B1 InSe, +0.75% isotropic strain within the (001) plane by optB88-vdW (remark: doubtful: the k-mesh, or the interpolation on it, may be too coarse) → volume per atom 26.6 A^3/atom
MoSn2 in I4/mcm by LDA → volume per atom 19.9 A^3/atom